First-principles data

α-Al2O3 (R-3c), point defect Na_Al, spin-polarized, total moment 2 μB at charge state 0 and 1 μB at charge state -1 | DD-r²SCAN (remark: from an extrapolated curve; such barriers missed their lab check, and real ones can be far lower) | classical hole capture barrier at charge -1 from the configuration coordinate diagram 0.11 eV
monoclinic HfO2 (P21/c), Ti on Hf's site next to interstitial H, net spin 0 μB at charge -1 and 1 μB at charge -2, in a metastable form at charge -1 | HISS (remark: one charge is never the lowest (negative U); the pair isn't bound at some charges; the host also self-traps holes; such barriers missed their lab check, and real ones can be far lower) | classical hole capture barrier at charge -2 from the configuration coordinate diagram 2.36 eV | Marcus barrier height for hole trapping at the defect with charge -2 1.82 eV
4H-SiC (P63mc), Ru on Si's site, on the hexagonal site of Si, net spin 1 μB at charge +1 and 0 μB at charge 0 | DD-r²SCAN (remark: such barriers missed their lab check, and real ones can be far lower) | classical hole capture barrier at charge 0 from the configuration coordinate diagram 0.44 eV | Marcus barrier height for hole trapping at the defect with charge 0 0.41 eV
GaN, V_N-Be_Ga pair, spin-polarized, total moment 1 μB at charge state +1 and 0 μB at charge state 0 | HSE06 (remark: one charge is never the lowest (negative U); such barriers missed their lab check, and real ones can be far lower) | classical electron capture barrier at charge +1 from the configuration coordinate diagram 0.47 eV | Marcus barrier height for electron trapping at the defect with charge +1 0.51 eV | classical hole capture barrier at charge 0 from the configuration coordinate diagram 0.00 eV | Marcus barrier height for hole trapping at the defect with charge 0 0.00 eV
anatase (TiO2), point defect Mg_Ti, spin-polarized, total moment 1 μB at charge state -1 and 0 μB at charge state -2 | HISS (remark: one charge is never the lowest (negative U); the carrier changes its orbital on the way; the host also self-traps holes; from an extrapolated curve; such barriers missed their lab check, and real ones can be far lower) | classical hole capture barrier at charge -2 from the configuration coordinate diagram 0.00 eV
β-Ga2O3 (C2/m), Ti on Ga's site next to a vacancy of O, on the Ga site with 6 O neighbours at a mean 2.00 Å and the O site with 4 Ga neighbours at a mean 2.01 Å, net spin 0 μB at charge +3 and 1 μB at charge +2 | DD-r²SCAN (remark: one charge is never the lowest (negative U); the pair isn't bound at some charges; from an extrapolated curve; such barriers missed their lab check, and real ones can be far lower) | classical electron capture barrier at charge +3 from the configuration coordinate diagram 0.22 eV
MgO (Fm-3m), N on O's site, net spin 0 μB at charge +3 and 1 μB at charge +2 | HSE06 (remark: it has rearranged away from the named sites; a lower electronic state was found; one charge is never the lowest (negative U); the carrier changes its orbital on the way; one vibration describes it poorly; such barriers missed their lab check, and real ones can be far lower) | classical hole capture barrier at charge +2 from the configuration coordinate diagram 0.87 eV
cubic Y2O3 (Ia-3), Mn on Y's site, on the Y site with 6 O neighbours at a mean 2.28 Å, net spin 3 μB at charge +1 and 4 μB at charge 0 | HISS (remark: the host also self-traps holes; such barriers missed their lab check, and real ones can be far lower) | classical hole capture barrier at charge 0 from the configuration coordinate diagram 0.07 eV | Marcus barrier height for hole trapping at the defect with charge 0 0.03 eV
alpha-quartz SiO2 (P3221), C on Si's site next to F on O's site, net spin 0 μB at charge +1 and 1 μB at charge 0, in a metastable form at charge 0 | HISS (remark: such barriers missed their lab check, and real ones can be far lower) | classical hole capture barrier at charge 0 from the configuration coordinate diagram 1.21 eV | Marcus barrier height for hole trapping at the defect with charge 0 1.23 eV
hexagonal La2O3 (P-3m1), point defect F_O, O site, CN = 6 (La), d_avg = 2.73 Å, M = 1 μB (q = 0), 0 μB (q = -1), metastable at q = -1 | HSE06 (remark: such barriers missed their lab check, and real ones can be far lower) | classical electron capture barrier at charge 0 from the configuration coordinate diagram 0.07 eV
bixbyite In2O3 (Ia-3), V_O-V_In pair, In sublattice position coordinated by 6 O atoms, mean separation 2.19 Å, total spin magnetization 1 μB (charge state 0), 0 μB (charge state -1) | HSE06 (remark: one charge is never the lowest (negative U); such barriers missed their lab check, and real ones can be far lower) | classical electron capture barrier at charge 0 from the configuration coordinate diagram 0.00 eV | Marcus barrier height for electron trapping at the defect with charge 0 0.00 eV
AlN, V_N-Hf_Al pair, spin-polarized, total moment 1 μB at charge state -1 and 0 μB at charge state -2 | r2SCAN (remark: such barriers missed their lab check, and real ones can be far lower) | classical electron capture barrier at charge -1 from the configuration coordinate diagram 0.00 eV | Marcus barrier height for electron trapping at the defect with charge -1 0.00 eV
antiferrodistortive SrTiO3, point defect Ag_Ti, spin-polarized, total moment 2 μB at charge state -1 and 1 μB at charge state -2 | DD-r²SCAN (remark: depends on the cell's size; may include a distortion of the host itself; from an extrapolated curve; such barriers missed their lab check, and real ones can be far lower) | classical electron capture barrier at charge -1 from the configuration coordinate diagram 0.23 eV
Si, S_Si-Ge_Si pair, spin-polarized, total moment 0 μB at charge state +2 and 1 μB at charge state +1 | r2SCAN (remark: such barriers missed their lab check, and real ones can be far lower) | classical hole capture barrier at charge +1 from the configuration coordinate diagram 0.03 eV
β-Si3N4, V_N-C_Si pair, N sublattice position coordinated by 3 Si atoms, mean separation 1.73 Å, total spin magnetization 1 μB (charge state +2), 0 μB (charge state +1) | DD-r²SCAN (remark: one charge is never the lowest (negative U); such barriers missed their lab check, and real ones can be far lower) | classical hole capture barrier at charge +1 from the configuration coordinate diagram 0.05 eV | Marcus barrier height for hole trapping at the defect with charge +1 0.06 eV
wurtzite BeO, point defect V_O, spin-polarized, total moment 0 μB at charge state +2 and 1 μB at charge state +1 | r2SCAN (remark: such barriers missed their lab check, and real ones can be far lower) | classical electron capture barrier at charge +2 from the configuration coordinate diagram 2.01 eV | Marcus barrier height for electron trapping at the defect with charge +2 1.48 eV | classical hole capture barrier at charge +1 from the configuration coordinate diagram 0.18 eV | Marcus barrier height for hole trapping at the defect with charge +1 0.16 eV
C (Fd-3m), Au on C's site, net spin 2 μB at charge -1 and 1 μB at charge -2 | HISS (remark: from an extrapolated curve; such barriers missed their lab check, and real ones can be far lower) | classical electron capture barrier at charge -1 from the configuration coordinate diagram 1.06 eV
HfZrO4 (Pc), vacancy of O next to a vacancy of Zr, on the O site with 1 Hf + 2 Zr neighbours at a mean 2.11 Å, net spin 0 μB at charge 0 and 1 μB at charge -1 | HSE06 (remark: one charge is never the lowest (negative U); the carrier changes its orbital on the way; from an extrapolated curve; such barriers missed their lab check, and real ones can be far lower) | classical electron capture barrier at charge 0 from the configuration coordinate diagram 0.00 eV | Marcus barrier height for electron trapping at the defect with charge 0 0.01 eV
monoclinic ZrO2 (P21/c), Ta on Zr's site, net spin 0 μB at charge +1 and 1 μB at charge 0 | HSE06 (remark: from an extrapolated curve; such barriers missed their lab check, and real ones can be far lower) | classical electron capture barrier at charge +1 from the configuration coordinate diagram 0.00 eV | Marcus barrier height for electron trapping at the defect with charge +1 0.00 eV